W_Si in wurtz-stannite MgCu2SiSe4 (1-in-4 replacement) was studied in PBEsol, where its ΔE_sub equals 2.6 eV.

Within r²SCAN, a 2D slab of Ge2STe (remark: doubtful) is found to have an ionization energy of 4.3 eV.

Within PBEsol, Sc5CuSe6S2 (R3m) is found to have a ΔEf of -1.6 eV per atom.

Within HISS, Cd substituting for Ir in L10 VIr (P4/mmm) (1 in 16) is found to have a density of states N(E) averaged over approximately EF ± 0.4 eV of 0.432 states/eV per atom.

Within TASK, P substituting for S (site 2 of 4) in SnBi4S7 (P-3m1) (1 in 21) is found to have a net μ_spin per cell of 1 Bohr magnetons and a largest atomic spin magnetic moment of 0.208 Bohr magnetons.

Cd2Pb2PAs3 (No. 5) was studied in TASK, where its computed band gap equals 0.0 eV.

Within r²SCAN, Ba5SrTi4O14 (No. 38) is found to have an atomic volume of 14 Å^3/atom.

Within PBEsol, Zr2IrCo3 (No. 166) is found to have a density of states N(E) averaged over approximately EF ± 0.4 eV of 1.209 states/eV per atom.